Calculated properties

Task: estimate the binary-encounter-Bethe (BEB) theory on G0W0 levels//ωB97X-D3(BJ) result for gaseous AlH2(iBu) (name: dihydrido(isobutyl)aluminium) (remark: not checked against measurements).
Answer: total electron-impact ionization cross section at 70 eV 16.0 Å², total electron-impact ionization cross section at 100 eV 15.2 Å², total electron-impact ionization cross section at 200 eV 11.7 Å², total electron-impact ionization cross section at 500 eV 6.66 Å² and total electron-impact ionization cross section at 1000 eV 3.99 Å²

Task: estimate the rev-vdW-DF2 result for the reaction Si2H6* → SiH3SiH2* + H* on Si-terminated Mo3Si(110) precovered with 8.9 Cl per nm² (1.35 nm² cell) (remark: this method missed its lab check on clean surfaces' barriers; the layer rearranges into a higher form than its reference, and a lower one may exist; no saddle, and the path may rise further).
Answer: energy of the proposed path's top above the separately adsorbed products 0.46 eV and energy of the proposed path's top relative to the gas-phase reactant 0.76 eV